Calculated properties

* CsMgF3 (#221): HSE06 magnetic moment per atom 0.00 μB per atom